r²SCAN+SOC predicts that tellurium substituting for bromine (Te_Br) (site 2 of 2) in Br4 F2 Rb2 Ta1 (space group No. 12) (substituted fraction x = 1/16) (remark: doubtful: it includes the strain energy of another functional's geometry) has a substitution energy of 1.19 eV.
r²SCAN+D3(BJ) predicts that lead substituting for hafnium (Pb_Hf) (13-fold site) in Hf3 Te2 (space group No. 139) (substituted fraction x = 1/15) has a substitution energy of 1.85 eV.